At the HSE06@PBE level, a (110) film of InSb (about 9 Å thick, with As for the outermost Sb) shows a valence band maximum below the vacuum level of 4.96 eV.
Experiment gives the (110) surface of AlSb (F-43m) an ionisation energy of 5.22 eV (single crystal, (110) face, 2e+17 carriers per cm³, 300 K, p-type, photoemission threshold). At the RPBE+D3 level, the AlSb(110) surface (thickness t = 8.7 Å) shows a valence band maximum below the vacuum level of 4.62 eV.